Calculated properties

## Ga2AlN3 [Cmc21, no. 36]
r2SCAN results
ρ: 5.22 g/cc
signed distance to the hull of all other phases (positive above): 1 meV atom⁻¹
cohesive energy: 4.92 eV/atom

## SrNi3Ga2 [Cmmm, no. 65]
r2SCAN results
ρ: 7.12 g/cc
signed distance to the hull of all other phases (positive above): 91 meV atom⁻¹
cohesive energy: 3.87 eV/atom
electronic DOS g(EF): 0.64 per eV per atom